Computed values

CrNi3Al2 [Cmmm], on the lattice of CrRu3Al2 / PBEsol+DMFT / highest long-lived on-site d-electron moment in the paramagnetic (PM) phase: 3.881 Bohr magnetons / largest instantaneous d-shell magnetic moment: 4.046 Bohr magnetons
NbVPt14 [Imm2] / DFT (r2SCAN) / E_f: -0.26 eV/atom